DFT results

formula; symmetry; system; method; remark; result; measured
Au2BaGa3; P-3m1, no. 164; -; r2SCAN; -; volume 22.4 Å³ per atom; -
ordered Ge0.1Si0.9; R3m, no. 160; As dopant on a Si site (As(Si)) (site 4 of 9), 1 in 27; PBE; -; "lattice constant a 3.888 Å; lattice constant c 47.55 Å; mean distance from the doped site to its 4 nearest neighbours 2.454 Å; change in volume per atom 0.152 %"; -
C2TaZr; R-3m, no. 166; neutral Ta vacancy (V(Ta)), 28-atom cell, from the pure elements; PBEsol; -; formation energy 6.88 eV; -
Al3AsPSb; P3m1, no. 156; neutral Sb vacancy (V(Sb)), 24-atom cell; TPSS; doubtful; net spin moment of the cell 1 μB; -
AlSe; C2/m, no. 12; free-standing 2D crystal, 3 layers; r²SCAN+D3(BJ); -; hole mass (harmonic mean over directions) 0.895 m_e; -
GaAl4P2Sb3; R3m; (11-20) surface, 4.2 Å film; PBE+D3; -; ionization energy 5.16 eV; -
ordered In0.5Ga0.5N; -; slab cut parallel to the (11-20) plane, about 8 Å thick (on the ordered crystal's own axes), with Al for the outermost In; PW91; -; electron affinity 4.56 eV; -
RuNiSi4; P4/mmm; -; PBE; -; density of states within about 0.4 eV of the Fermi level 0.354 states/eV per atom; -
AlBN2; P3m1; neutral B vacancy (site 2 of 2), under -2% of biaxial strain in the (0001) plane (on the ordered crystal's own axes), 32-atom cell; PBEsol+D3(BJ); -; "net spin moment of the cell 1 μB; largest spin moment on one atom 0.324 μB"; -
Hf2TiC3; I4/mmm; (110) surface, 9.0 Å film; PET-MAD-S 1.6 (machine-learned potential); -; surface energy 1.83 J/m²; -
ordered Zr0.5Ti0.5Si2(010) surface; P21/m, no. 11; 3.6 Å film; optB88-vdW; doubtful: it includes the strain energy of another functional's geometry; surface energy 1.71 J/m²; -
Mo3PtSSe4Te3; Pm, no. 6; -; LDA; doubtful: it includes the strain energy of another functional's geometry; energy of mixing from Mo4SSe4Te3 and Pt4SSe4Te3 in the Pm structure 17.32 meV/atom; -
B2 MnNi(110) surface; Pm-3m, no. 221; 8.3 Å film; r2SCAN; doubtful: it includes the strain energy of another functional's geometry; surface energy 2.03 J/m²; -
B1 CTa(110) surface; -; 15.7 Å film; revPBE; -; density of states within about 0.2 eV of the Fermi level 0.336 states/eV per atom; -
Sr2ZrSnO6; I4/m; -; MACE-MPA-0+D3(BJ) (machine-learned potential); -; volume 13.8 Å³ per atom; -
monoclinic InSe; -; -; PBEsol+D3; -; computed band gap 0.49 eV; InSe (γ (InSe-I)): band gap 1.27 eV (298 K)
ordered Hg0.5Zn0.5S0.5Se0.5(11-20) surface; P3m1, no. 156; 8.1 Å film; PBEsol; -; ionization energy 5.67 eV; -
Ag3Au3In2; Pmm2, no. 25; -; PET-OMat-S (machine-learned potential); doubtful: it relaxed to a cell whose proportions differ from the given one's by over 8%; elastic Debye temperature 138.8 K; -
chalcopyrite AlCuS2(110) surface; -; 9.4 Å film; PBE+D3; -; electron affinity 4.04 eV; -
Cs2CdPbF6; Fm-3m; neutral Cs vacancy, 40-atom cell; LDA; doubtful; "net spin moment of the cell 0.230 μB; largest spin moment on one atom 0.022 μB"; -
HfZrGe2O8; I-4; neutral Ge vacancy (site 1 of 2), 24-atom cell; PBEsol; -; "mean outward shift of the defect site's first shell of neighbours 0.165 Å; largest shift of a host atom 0.181 Å"; -
ordered Ga0.25Al0.75Sb0.5As0.5; Pm, no. 6; -; LDA; -; "longitudinal speed of sound in a polycrystal 5.003 km/s; transverse speed of sound in a polycrystal 2.841 km/s; elastic Debye temperature 321.0 K"; -
CoFe(11-20) surface; R-3m, no. 166; 8.7 Å film; PBEsol; -; "spin polarisation near the Fermi level -63.92 %; largest spin moment on one atom 2.898 μB"; -
AuPdSn8; C222, no. 21; -; PBEsol; -; formation energy -0.21 eV per atom; -
AgInS2; Pna21; (010) surface, 8.2 Å film; LDA; -; electron affinity 4.88 eV; -
1T-NbS2; -; free-standing 2D crystal, 1 layer; optB88-vdW; -; work function 5.53 eV; -
alumotantite (AlO4Ta); -; neutral Ta antisite on the Al site (Ta(Al)), 48-atom cell, from the pure elements; revPBE; doubtful: it includes the strain energy of another functional's geometry; formation energy 3.74 eV; -
Pd2Si; P31m, no. 157; neutral Pd antisite on the Si site (Pd(Si)) (site 1 of 2), 27-atom cell; PBEsol; -; density of states within about 0.4 eV of the Fermi level 0.344 states/eV per atom; -
BaLi4N2; I41/amd, no. 141; -; PBE; -; "elastic constant C13 23.07 GPa; elastic constant C33 119.3 GPa; elastic constant C44 9.02 GPa"; -
ordered Cd0.2Zn0.8O; Cm, no. 8; neutral O vacancy (V(O)) (site 4 of 5), 30-atom cell, from the pure elements; PBE; -; formation energy 3.74 eV; -
GePdPtSi(100) surface; Pmn21, no. 31; 3.6 Å film; r2SCAN; -; density of states within about 0.2 eV of the Fermi level 0.589 states/eV per atom; -
B2 AlPd; Pm-3m; (110) surface, 4.3 Å film; PBEsol; -; density of states within about 0.2 eV of the Fermi level 0.436 states/eV per atom; -